Simulation summary

Formula & Symmetry & System & Theory & Remark & Result \\
\hline
Ti5Si3 & P6_3/mcm & interstitial In diffusion & r2SCAN meta-GGA & a structure wasn't relaxed in its final electronic state & μ(In) in the lowest-energy state 0 μ_B; defect relaxation volume in the ground state 22.3 Å3; shortest In-Ti distance in the lowest-energy state 2.70 Å; shortest In-Si distance in the lowest-energy state 2.99 Å \\
TiSi & Pnma & interstitial In diffusion, b < c < a & r2SCAN meta-GGA & - & local magnetic moment on In in the transition state 0 μ_B; relaxation volume at the saddle point 33.3 Å3; nearest indium-silicon distance at the transition state 2.55 Å; nearest indium-titanium distance at the transition state 2.62 Å \\